Computed values

HSE06 ΔSCF on r²SCAN geometries run on a-In2O3, O atom (neighbours In at 2.00 Å (which has 5 O), In at 2.08 Å (6 O), In at 2.11 Å (5 O)), undefected host, quenched structure no. 7 (remark: not checked against measurements; a learned potential made the glass) finished: O 1s BE shift vs. mean O BE of the defect-free film = -0.56 eV
PBEsol ΔSCF on HSE06 geometries run on SiO2/4H-SiC structure (polar faces) after nitridation, O atom (bonded to 1 H at 0.97 Å and 2 Si at 1.77 to 1.80 Å; bonded to the added H; 0.9 Å into the amorphous SiO2 from the interface at the Si face (0001) of 4H-SiC) at interstitial H (charge +1; 1.4 Å into the amorphous SiO2 from the interface at the Si face (0001) of 4H-SiC) in a stack (remark: atoms' shifts narrowly missed their lab check; one small model of the interface) finished: O 1s core-level shift relative to the same atom in the defect-free structure = 3.46 eV, O 1s core-level shift in the initial-state approximation, with respect to the same atom in the absence of the defect = 3.21 eV, final-state (screening) contribution to the O 1s binding energy shift relative to the same atom in the defect-free structure = 0.25 eV